LAK on r2SCAN geometries predicts that a Ga atom (bonded to 5 O; to 4 O without the defect; 2.37 Å from the defect) at interstitial H (charge -1; as a hydroxyl; nearest metals Ga at 2.4 Å, Zn at 2.5 Å, Ga at 2.7 Å, In at 2.9 Å and Zn at 3.0 Å) in amorphous InGaZnO4 of low density (5.53 g/cm³) (remark: such values missed their lab check; a learned potential made the glass; metals trap two of the electrons, and in HSE06 such forms are almost never as stable as charge +1; includes a lasting rearrangement of the glass) has a ⁷¹Ga quadrupolar coupling constant C_Q of 15.7 MHz. HSE06 on r2SCAN geometries gives a Ga atom (neighbours O at 1.87, 1.91, 1.94, 1.96 and 2.05 Å; nearest metal Ga at 2.93 Å; 2.72 Å from the defect) at interstitial H (charge +1; as a hydroxyl; nearest metals Ga at 2.4 Å, Ga at 2.5 Å, Ga at 2.5 Å, Ga at 2.7 Å and Ga at 2.8 Å) in amorphous Ga2O3 (remark: such values missed their lab check; a learned potential made the glass) a ⁷¹Ga quadrupolar coupling constant C_Q of -8.1 MHz and a ηQ of 0.86.